PBE gives ZrTiSi₂ (Pmmn, no. 59) a lattice constant a of 3.698 Å, a lattice constant b of 7.516 Å, a lattice constant c of 4.808 Å, a density of 4.853 g/cm³ and a mean distance to the nearest neighbour of 2.626 Å. PBE predicts that Hf₃Zr₂N₅ (C2/m, no. 12) has a lattice constant a of 10.70 Å, a lattice constant b of 3.218 Å, a lattice constant c of 7.915 Å, a density of 11.04 g/cm³, a mean distance to the nearest neighbour of 2.259 Å and a β of the conventional cell of 119.6 °. r2SCAN gives K₂Na₂OI₂ (I4/mmm, no. 139) a lattice constant a of 5.268 Å, a lattice constant c of 15.59 Å, a density of 3.026 g/cm³, a mean distance to the nearest neighbour of 2.597 Å, a shortest distance from Na to its first shell of neighbours of 2.220 Å and a longest distance from Na to its first shell of neighbours of 2.220 Å. PBEsol predicts that Li₂TaNbO₆ (R3, no. 146) (-0.75% biaxial strain parallel to (112̄0)) has a lattice constant a of 5.115 Å, a lattice constant c of 13.69 Å, a density of 6.125 g/cm³, a mean distance to the nearest neighbour of 1.927 Å, a shortest distance from Nb to its first shell of neighbours of 1.894 Å and a longest distance from Nb to its first shell of neighbours of 2.086 Å. PBEsol gives BaPbZr₂O₆ (Pmm2, no. 25) (+0.8% strain applied along the [001] axis) a lattice constant a of 4.157 Å, a lattice constant b of 8.307 Å, a lattice constant c of 4.236 Å, a density of 7.072 g/cm³, a mean distance to the nearest neighbour of 2.177 Å and a shortest distance from Zr to its first shell of neighbours of 2.010 Å. PBEsol gives Pb₂TiSnO₆ (Pmm2, no. 25) (at 6 GPa) a lattice constant a of 3.957 Å, a lattice constant b of 7.859 Å, a lattice constant c of 4.047 Å, a density of 8.933 g/cm³, a mean distance to the nearest neighbour of 2.036 Å and a shortest distance from Sn to its first shell of neighbours of 1.976 Å. PBE+U predicts that Na₂MnFeO₃ (P2₁2₁2₁, no. 19) has a lattice constant a of 6.438 Å, a lattice constant b of 6.452 Å and a lattice constant c of 9.412 Å. r2SCAN predicts that CeHf₃Si₄ (Pm, no. 6) (-0.5% strain applied along the [100] axis) has a lattice constant a of 5.339 Å, a lattice constant b of 3.810 Å, a lattice constant c of 7.204 Å, a density of 8.931 g/cm³, a mean distance to the nearest neighbour of 2.612 Å and a shortest distance from Ce to its first shell of neighbours of 2.821 Å. PBE gives Al₈P₇As (R3m, no. 160) (+1.5% biaxial strain parallel to (0001)) a lattice constant a of 3.971 Å, a lattice constant c of 76.11 Å, a density of 2.433 g/cm³, a mean distance to the nearest neighbour of 2.392 Å, a shortest distance from As to its first shell of neighbours of 2.452 Å and a longest distance from As to its first shell of neighbours of 2.476 Å. PBE+U predicts that NiAs3O9 (Cc) has a lattice constant a of 13.78 Å, a lattice constant b of 6.722 Å, a lattice constant c of 9.854 Å and a β of the conventional cell of 127.6 °. PBE+D3(BJ) gives InVN2Cl2 (Cm) (-3% biaxial strain in the (100) plane) a lattice constant a of 17.41 Å, a lattice constant b of 3.228 Å, a lattice constant c of 3.850 Å, a density of 4.064 g/cm³, a mean distance to the nearest neighbour of 2.053 Å and a shortest distance from N to its first shell of neighbours of 1.642 Å. PBEsol predicts that InAl₃O₆ (Cm, no. 8) (-1.6% biaxial strain parallel to (001)) has a lattice constant a of 10.87 Å, a lattice constant b of 2.923 Å, a lattice constant c of 6.416 Å, a density of 4.921 g/cm³, a mean distance to the nearest neighbour of 1.869 Å and a shortest distance from In to its first shell of neighbours of 2.006 Å. PBE gives Ti₄Si₃Ge (P2/m, no. 10) (+0.5% biaxial strain parallel to (001)) a lattice constant a of 4.396 Å, a lattice constant b of 3.671 Å, a lattice constant c of 7.559 Å, a density of 4.760 g/cm³, a mean distance to the nearest neighbour of 2.620 Å and a shortest distance from Ge to its first shell of neighbours of 2.673 Å. PBEsol predicts that Ta₃SiC₄ (P4̄3m, no. 215) has a lattice constant a of 4.705 Å, a density of 9.871 g/cm³, a mean distance to the nearest neighbour of 1.976 Å, a shortest distance from Ta to its first shell of neighbours of 2.082 Å and a longest distance from Ta to its first shell of neighbours of 2.082 Å. PBEsol gives lanthanum gadolinium oxide (P3m1, no. 156) a lattice constant a of 3.810 Å, a lattice constant c of 5.931 Å, a density of 7.662 g/cm³ and a mean distance to the nearest neighbour of 2.335 Å. PBEsol predicts that CuNi3Sn2Bi (Cm) (-2% uniaxial strain along [001]) has a lattice constant a of 12.02 Å, a lattice constant b of 4.016 Å, a lattice constant c of 5.120 Å, a density of 9.717 g/cm³, a mean distance to the nearest neighbour of 2.506 Å and a shortest distance from Bi to its first shell of neighbours of 2.508 Å. PBEsol gives Mo₅Cr₂ (Fmmm, no. 69) (+2% biaxial strain parallel to (001)) a lattice constant a of 3.134 Å, a lattice constant b of 4.437 Å, a lattice constant c of 29.29 Å, a density of 9.520 g/cm³, a mean distance to the nearest neighbour of 2.588 Å and a shortest distance from Cr to its first shell of neighbours of 2.538 Å. PBEsol predicts that SnSi₃O₈ (Pmmm, no. 47) has a lattice constant a of 2.816 Å, a lattice constant b of 6.159 Å, a lattice constant c of 6.214 Å, a density of 5.099 g/cm³ and a mean distance to the nearest neighbour of 1.806 Å. PBE predicts that Al5PAs4 (R3m) (+1% biaxial strain in the (0001) plane) has a lattice constant a of 4.061 Å, a lattice constant c of 49.00 Å, a density of 3.314 g/cm³, a mean distance to the nearest neighbour of 2.460 Å, a shortest distance from P to its first shell of neighbours of 2.389 Å and a longest distance from P to its first shell of neighbours of 2.453 Å. As measured, GeSb4Te7 (P-3m1) has a = 4.21, c = 23.65 Å (hexagonal) and a density of 6.503 g/cm³ (trigonal, calculated from lattice parameters). rVV10 predicts that trigonal GST-147 has a lattice constant a of 4.378 Å, a lattice constant c of 23.94 Å, a density of 6.071 g/cm³ and a mean distance to the nearest neighbour of 3.073 Å. PBE gives Ge₃SSe₂ (P3̄m1, no. 164) a lattice constant a of 3.946 Å, a lattice constant c of 9.660 Å, a density of 5.201 g/cm³ and a mean distance to the nearest neighbour of 2.777 Å. PBE gives Cs2PbGeI6 (P4/mmm) (at 1.5 GPa) a lattice constant a of 6.081 Å, a lattice constant c of 12.08 Å, a density of 4.858 g/cm³, a mean distance to the nearest neighbour of 3.232 Å, a shortest distance from Ge to its first shell of neighbours of 2.899 Å and a longest distance from Ge to its first shell of neighbours of 3.040 Å. PBEsol predicts that Ga3PAs2 (P3m1) has a lattice constant a of 3.950 Å, a lattice constant c of 19.34 Å, a density of 4.957 g/cm³, a mean distance to the nearest neighbour of 2.400 Å, a shortest distance from Ga to its first shell of neighbours of 2.355 Å and a longest distance from Ga to its first shell of neighbours of 2.450 Å. r2SCAN predicts that TiNbO4 (Pmma) (-0.75% uniaxial strain along [010]) has a lattice constant a of 3.889 Å, a lattice constant b of 6.102 Å, a lattice constant c of 9.168 Å, a density of 3.126 g/cm³, a mean distance to the nearest neighbour of 1.893 Å and a shortest distance from Nb to its first shell of neighbours of 1.846 Å. PBEsol predicts that InGa₃P₃As (Cm, no. 8) (-2% biaxial strain parallel to (001)) has a lattice constant a of 12.84 Å, a lattice constant b of 3.877 Å, a lattice constant c of 6.966 Å, a density of 4.769 g/cm³, a mean distance to the nearest neighbour of 2.363 Å and a shortest distance from Ga to its first shell of neighbours of 2.321 Å. PBE+D3(BJ) predicts that SnPtS₄ (P2/m, no. 10) (at 1 GPa) has a lattice constant a of 5.160 Å, a lattice constant b of 3.628 Å, a lattice constant c of 6.248 Å, a density of 6.276 g/cm³, a mean distance to the nearest neighbour of 2.426 Å and a shortest distance from Sn to its first shell of neighbours of 2.545 Å. PBE gives GaAlN2 (P-6m2) a lattice constant a of 3.321 Å, a lattice constant c of 4.520 Å, a density of 4.798 g/cm³ and a mean distance to the nearest neighbour of 1.917 Å. In the lab, unstrained TiSe2 (hexagonal, P-3m1) shows a = 3.54, c = 6.007 Å and a density of 5.26 g/cm³. PBE+D3(BJ) gives 1T-titanium diselenide (-0.75% biaxial strain parallel to (0001)) a lattice constant a of 3.455 Å, a lattice constant c of 5.881 Å, a density of 5.620 g/cm³, a mean distance to the nearest neighbour of 2.536 Å, a shortest distance from Ti to its first shell of neighbours of 2.536 Å and a longest distance from Ti to its first shell of neighbours of 2.536 Å. PBE predicts that Li₂Fe₃B₂ (Pbam, no. 55) has a lattice constant a of 5.661 Å, a lattice constant b of 8.677 Å and a lattice constant c of 2.683 Å. PBE predicts that GaAlO₃ (R32, no. 155) has a lattice constant a of 4.941 Å, a lattice constant c of 13.37 Å, a density of 5.101 g/cm³, a mean distance to the nearest neighbour of 1.914 Å, a shortest distance from Ga to its first shell of neighbours of 1.941 Å and a longest distance from Ga to its first shell of neighbours of 2.104 Å. PBE gives Fe₆SnAs (P6̄m2, no. 187) a lattice constant a of 5.346 Å, a lattice constant c of 4.288 Å, a density of 8.272 g/cm³, a mean distance to the nearest neighbour of 2.544 Å, a shortest distance from Fe to its first shell of neighbours of 2.449 Å and a longest distance from Fe to its first shell of neighbours of 2.898 Å. PBE predicts that Hf₂TaNbC₄ (P4/mmm, no. 123) has a lattice constant a of 3.222 Å, a lattice constant c of 9.113 Å, a density of 11.91 g/cm³ and a mean distance to the nearest neighbour of 2.264 Å.